First-principles data

At the DFT-r2SCAN level, Cu8Ti15SiO40 (P1) shows a magnetic moment per atom of 0.00 μB per atom.

At the rev-vdW-DF2 level, rhombohedral SbAsTeSe2 (R3m) shows a magnetic moment per atom of 0.00 μB per atom.

At the DFT-HSE06 level, ErAlO3 (Pnma) (remark: 4f moments left out) shows a magnetic moment per atom of 0.00 μB per atom.

According to DFT-HSE06, orthorhombic Mg3HgO4 (Pmn21) has a magnetic moment per atom of 0.00 μB per atom.

At the DFT-r2SCAN level, Li3TaO4 (P2/c) shows a magnetic moment per atom of 0.00 μB per atom.

At the r2SCAN+D4 level, monoclinic Mo7SiS16 (Cm) shows a magnetic moment per atom of 0.00 μB per atom.

According to DFT-r2SCAN, hexagonal Zr5CSb3 (P63/mcm) has a magnetic moment per atom of 0.00 μB per atom.

At the DFT-r2SCAN level, tetragonal Na2CaSnS4 (I-4) shows a magnetic moment per atom of 0.00 μB per atom.

According to DFT-r2SCAN, cubic Ra2SrOsO6 (Fm-3m) has a magnetic moment per atom of 0.00 μB per atom.

At the DFT-r2SCAN level, Rb2LiGaF6 (Fm-3m) shows a magnetic moment per atom of 0.00 μB per atom.

At the DFT-r2SCAN level, Cu3Au5 (P4/mmm) shows a magnetic moment per atom of 0.00 μB per atom.

At the DFT-r2SCAN level, LaIr4B4 (P42/n) shows a magnetic moment per atom of 0.00 μB per atom.

At the DFT-r2SCAN level, tetragonal Er5GeS4 (I4/m) (remark: 4f moments left out) shows a magnetic moment per atom of 0.00 μB per atom.

At the r2SCAN+rVV10 level, Cu2ZnSnTe2Se2 (Fmm2) shows a magnetic moment per atom of 0.00 μB per atom.

According to DFT-r2SCAN, Pt5AgSi (P4/mmm) has a magnetic moment per atom of 0.00 μB per atom.

According to B3LYP, triclinic ScGa3Al8P12 (P1) has a magnetic moment per atom of 0.00 μB per atom.